Simulation summary

r2SCAN+rVV10 predicts that one Kr atom in amorphous SiOCN with 11% H (modelled as Si40O40N18C10H14) (at one cell's bottleneck, in a ring of 9 Si, 2 C, 4 N and 3 O atoms, centred 1.82 Å from the nearest atom of the undisturbed glass, closest contact Kr to H 2.44 Å) (remark: the glass is a bond-switching model) has a hop length of 8.5 angstrom, a net displacement of the most displaced host atom in the barrier-crossing event of 0.4 angstrom, a single-hop migration barrier from the shallower site (coarser settings) of 1.61 eV and a single-jump Ea from the more stable side (coarser settings) of 2.10 eV.
RPBE//r2SCAN+rVV10 predicts that the etch step (*Si)3SiF + H2O(g) → (*Si)2SiF(OH) + *SiH (H2O breaking the Si-Si back bond) on Si(111), with one F on each top Si atom (1.15 nm² cell) (remark: r2SCAN+rVV10 missed its lab check on barriers) has an activation energy from the adsorbed state of 1.53 eV, a barrier height relative to the separated reactants of 1.80 eV, an activation energy of the reverse reaction of 1.43 eV and an overall energy barrier (largest rise from any state to a later one) of 1.80 eV.